DFT results

Sr2P2O7 (strontium pyrophosphate) [#12], +1.12% shear strain between [001] and [010] by r²SCAN (remark: without LO-TO splitting) → top zone-centre optical mode 1102 cm⁻¹
LiNbO3-type ZnGeO3 [R3c] by MACE-MPA-0 (machine-learned potential) → V/N 9.9 Å³ per atom
zirconium carbide Zr5C [#166] by r²SCAN → V/N 20.5 Å³ per atom
Rb2TeO2F4 [I4/m] by GGA-PBEsol → wavenumber of the lowest-lying optical phonon at the Brillouin zone centre (negative if imaginary) 67.68 cm⁻¹, average high-frequency dielectric constant 2.199, directionally averaged long-wavelength refractive index 1.483, optical anisotropy Δn (n_e − n_o) 0.047
In4LaY intermetallic [#216] by r²SCAN → V/N 26.3 Å³ per atom
TaTi3V2Cu2 intermetallic [#25] by BEEF-vdW → V/N 15.0 Å³ per atom
Cs2SeCl4Br2 [#139], +1.5% biaxial strain in the (001) plane by r²SCAN → wavenumber of the lowest-lying optical phonon at the Brillouin zone centre (negative if imaginary) 40.92 cm⁻¹, average high-frequency dielectric constant 3.430, directionally averaged long-wavelength refractive index 1.852, optical anisotropy Δn (n_e − n_o) 0.102
hafnium vanadium phosphide HfV3P2 [#107] by HSE → DOS near E_F (about ±0.2 eV) 0.473 states/eV per atom, shear modulus (VRH average) 82.75 GPa, E_VRH 218.6 GPa, elastic modulus C11 247.6 GPa, elastic modulus C12 211.5 GPa, elastic modulus C13 133.2 GPa